DFT results

[r2SCAN+rVV10] RbB4N4 (space group P-3m1, #164): density = 1.89 g/cm³, energy above competing phases = 26 meV/atom, cohesive energy = 6.25 eV/atom, states at Fermi level = 0.09 per eV per atom